bare TiN(100) surface, reaction RuCpEt(CO)2 → C9H9O2Ru* + H* (by C-H scission, with the H going to the surface's N; RuCpEt(CO)2 = dicarbonyl(cyclopentadienyl)(ethyl)ruthenium), 1.16 nm² cell; optB88-vdW//r2SCAN+rVV10 (remark: r2SCAN+rVV10 missed its lab check on barriers); barrier height measured from the adsorbed state: 1.52 eV; transition-state energy referenced to the reactants at infinite separation: 0.00 eV
clean a-HfO₂ surface, reaction Mo(CO)6 → Mo(CO)5* + CO, 1.19 nm² cell, gas at 10 Pa; transition-state theory on HSE06-D3(BJ)//r2SCAN+rVV10 (remark: r2SCAN+rVV10 missed its lab check on sticking probabilities; one patch of a glass that a learned potential made); Arrhenius Ea of the reaction from the adsorbed state at 250 °C: 0.96 eV; log10 of the forward rate constant from the adsorbed state (s⁻¹) at 250 °C: 3.5; log10 of the rate constant of the reverse reaction in s⁻¹ at 250 °C: 6.0; decadic logarithm of the reaction probability per incident molecule at 250 °C: -3.5
clean molybdenum (110) surface, reaction Mo(CO)6 → Mo(CO)5* + CO* at a full inhibitor layer of 3-hexyne (bound by hexyne → C6H9* + ½ H2; 3.3 per nm²), 1.54 nm² cell; r2SCAN+rVV10 (remark: not checked against measurements); reaction energy before product desorption, relative to the separated reactants: -0.82 eV
clean tungsten (110) surface, bis(acetylacetonato)dioxomolybdenum adsorbed on a full inhibitor layer of butanethiol (bound by BuSH → C4H9S* + ½ H2; 6.1 per nm²), 1.48 nm² cell; r2SCAN+rVV10; d_min(O_molecule–H_inhibitor): 2.37 Å; h(Mo) of the precursor above the uppermost heavy atom of the unperturbed layer: 2.9 Å; net Bader charge of the adsorbed molecule: -0.24 e